Computed values

Sn at the Σ3 (112)[1-10] symmetric tilt grain boundary in fcc Ir, substituting for Ir, 2.76 solute atoms per nm² / LAK + Landauer transport (remark: the same calculation in r2SCAN missed its lab check on pure metals' clean boundaries; may not be converged) / increase in resistance-area product over the clean boundary 0.178 fΩ m² / RA 0.781 fΩ m² / mean reflection coefficient for electrons 60.6 % / area-normalized Landauer conductance 0.7762 ×10¹⁵ S/m²
one adsorbed copper atom at a step with a triangular microfacet (B type) on the (111) surface of silver / PBEsol (remark: the same calculation in r2SCAN+rVV10 missed its lab check on barriers) / upper-terrace diffusion barrier (hopping) 0.088 eV / diffusion barrier for hopping along the lower step edge 0.324 eV / energy barrier for an adatom at the upper step edge to hop down to the lower terrace 0.444 eV / saddle-point energy for hopping down the step relative to the terrace-diffusion saddle point 0.355 eV / downhill exchange barrier at the step, from the upper edge 0.164 eV / ES barrier for descent by exchange, E_saddle(step) − E_saddle(terrace) 0.075 eV
carbon (C) (Fd-3m, no. 227), Re_C center, charge -1, atom: C with 3 C at 1.50 Å and 1 Re at 1.84 Å, 1.8 Å from the defect / PBEsol ΔSCF on r2SCAN geometries (remark: such values missed their lab check; one k-point can split like atoms by about 0.3 eV) / ΔEB(C 1s) relative to the perfect crystal -2.57 eV
hydroxyl-terminated hexagonal La2O3(0001) with a surface OH density of 10.0 nm⁻², C atom (in C9H24HfN3; bonded to 2 H, N and C; one of 3 alike) of the adsorbed product of the step O-H* + Hf(NEtMe)4 → O-Hf(NEtMe)3* + HNEtMe, coverage 0.83 per nm² / HSE06 ΔSCF on r2SCAN+rVV10 geometries (remark: not checked against measurements; one of several forms of this termination; the surface is metastable, as it has a lower form; the product may have lower forms; a little less sure, as it converged slowly) / ΔBE(C 1s) vs. gas-phase TEMAHf (reference C bonded to 2 H, N and C) -1.41 eV